Task: estimate the r2SCAN meta-GGA result for sigma-phase Pt4Ta11.
Answer: bulk modulus 243 GPa

Task: estimate the r²SCAN+rVV10 result for TaRaO2N in P4/mmm.
Answer: enthalpy of formation -2.54 eV atom⁻¹

Task: estimate the r2SCAN meta-GGA result for Hf3Te in I-4.
Answer: net magnetization 0.00 Bohr magnetons per atom

Experimentally, Pt3Si (phase not stated) has a formation enthalpy of -211 kJ/mol (298 K).
Task: estimate the r2SCAN meta-GGA result for orthorhombic Pt3Si.
Answer: enthalpy of formation -0.53 eV atom⁻¹

Task: estimate the derived from HSE06, and from the study of doping limits (r²SCAN+rVV10, against HSE06's band edges) result for In2SiSe in I-42d.
Answer: width of the Fermi-level window between the doping limits 0.86 eV

Q: What does r²SCAN+rVV10 give for Ag2ZnSiTeS3 in P1?
A: The net magnetization is 0.00 Bohr magnetons per atom.

Task: estimate the r2SCAN meta-GGA result for the (10-14) surface of NiSn(BO3)2 in R-3.
Answer: surface formation energy 1.04 J/m²

Task: estimate the r2SCAN meta-GGA result for the (113) InRhMg3 surface in Cmcm.
Answer: surface formation energy 1.08 J/m²